DFT results

1. W at the (11-22)[1-100] symmetric tilt grain boundary in hcp Ru, one solute atom per 0.95 nm²: r2SCAN meta-GGA (remark: not checked against measurements; the host has moments that may be an artifact) free-surface segregation energy, ΔE_seg^FS, relative to substitutional solute in bulk Ru, with the solute where cleavage leaves it (negative = segregation favored) 0.34 eV
2. Ti at the coincidence interface of Ru(0001) with Ti-terminated TiN(111), 1.01 nm² of interface per solute atom, surface cell ratio 16:13, relative rotation 13.9°, residual TiN strain 0.3% / 0.3%: r2SCAN meta-GGA (remark: not checked against measurements; an idealized interface, with no sites tried inside the TiN; the conductor would break within itself first) surface segregation energy, substitutional solute in bulk Ru to the Ru fracture surface, negative if bound -0.60 eV